First-principles data

According to MGGAC, a Cs2PtF4Cl2(100) slab [I4/mmm, tetragonal] (13.9 Å film) has an IP of 7.43 eV.

According to r2SCAN, a neutral Sn vacancy (8-fold site) in Sr2AgSn5 [I4mm] (32-atom cell, from the pure elements) (remark: doubtful) has a defect formation energy of 0.61 eV.

At the PET-OMat-S+D3(BJ) (machine-learned potential) level, BiSbS2I2 [Pmn21] shows a lowest q = 0 optical phonon frequency ν_opt (minus sign if imaginary) of 27.18 1/cm.

At the PBEsol level, a Ta2Co6B(111) slab [Fm-3m, cubic] (4.2 Å film) shows a net magnetization of 0.32 μB per atom.

At the EAM (force field) level, a Zr4Al(001) slab [I4/m, tetragonal] (8.5 Å film) shows a γ_surf of 1.29 J/m².

At the HISS level, a Zn3STe2(100) slab [Imm2, orthorhombic] (12.4 Å film) shows a calculated minimum direct band gap of 3.143 eV.

According to r2SCAN, the (110) surface of RuCoCu2 [P4/mmm] (3.5 Å film) has a calculated E_gap of 0.00 eV.

At the r2SCAN level, a neutral V_N center (site 1 of 5) in ordered In0.8Ga0.2N [R3m, rhombohedral] (30-atom cell, from the pure elements) shows a defect formation energy of 1.74 eV.

At the HISS level, a Ge_Bi center in Ba3BiO [Pm-3m, cubic] (1 in 8) (remark: doubtful) shows a density of states within about 0.4 eV of the Fermi energy of 0.517 states/eV per atom.

At the EAM (force field) level, FeCoPt6Ni6 [Cm, monoclinic] shows a V/N of 12.6 Å³/atom.

According to HSE06, Na4H4Cl5F3 [Cm, monoclinic] has a ⟨dNN⟩ for F of 1.000 Å and a ⟨dNN⟩ for Cl of 1.688 Å.

According to PBEsol, TmPtSb [F-43m] has a density of states within about 0.4 eV of the Fermi energy of 2.478 states/eV per atom, a spin polarization near EF of -82.53 % and a largest on-site spin moment of 1.526 μB.

According to r²SCAN+SOC, Sr2MgPd4Sb3 [P-4m2, tetragonal] has a density of states within about 0.4 eV of the Fermi energy of 0.404 states/eV per atom.

According to HSE03, a La2PtSi2(010) slab [C2/m, monoclinic] (4.3 Å film) (remark: doubtful: it includes the strain energy of another functional's geometry) has a γ_surf of 1.21 J/m².

At the r2SCAN level, a neutral Ga_Hf center (next to 10 Cu, 2 Ga and 2 Hf) in Hf2Cu3Ga [Fmmm, orthorhombic] (36-atom cell) shows a density of states within about 0.4 eV of the Fermi energy of 0.598 states/eV per atom.

At the r2SCAN level, a Ga_Ti center in CaTi2O4 [Cmcm, orthorhombic] (1 in 12) shows a unit-cell parameter a of 3.080 Å, a b-axis lattice constant of 9.698 Å, a unit-cell edge length c of 9.993 Å, an average distance from the dopant site to its 6 nearest neighbors of 2.010 Å and a ΔV/V (per-atom volumes) of -0.184 %.

According to PBEsol, F substituting for P (5-fold site) in MoP2 [Cmc21] (1 in 24) has a substitutional energy of 1.20 eV.

According to PBEsol, a Sc_Ba center (6-fold site) in Ba3P2O8 [R-3m, rhombohedral] (8.33% Sc) (remark: doubtful: the cells may differ in a second way, such as a distortion that only some of them made, so their differences needn't come from the stated change) has a largest on-site spin moment of 0.667 μB.

At the HSE06 level, VCr5 [Cmmm, orthorhombic] shows a density of states within about 0.2 eV of the Fermi energy of 0.406 states/eV per atom.

According to PBEsol, Mg4Sc5Ni [P4/mmm, tetragonal] (remark: doubtful: a missing or small moment may come from starting with too little spin, or none) has a largest on-site spin moment of 0.037 μB and a spin polarization near EF of 1.91 %.

At the r²SCAN+D3(BJ)-ATM level, a neutral V_I center (site 1 of 3) in Sc2I3 [C2/m, monoclinic] (30-atom cell) shows a net spin magnetisation per cell of 1 μB and a largest on-site spin moment of 0.257 μB.

According to vdW-DF3-opt2, a Ba2PtCu(11-20) slab [R3m, rhombohedral] (8.9 Å film) (remark: doubtful: it includes the strain energy of another functional's geometry) has a γ_surf of 0.62 J/m².

At the r²SCAN+D3(BJ) level, GeSbTe [Pnna] shows a reciprocal of the direction-averaged inverse hole effective mass of 0.699 m0.

According to LDA, Ga substituting for Zn (next to 6 Ag and 2 Au) in AuAg5Zn6 [Cmmm] (1 in 18) (remark: doubtful: it includes the strain energy of another functional's geometry) has a substitutional energy of 0.09 eV.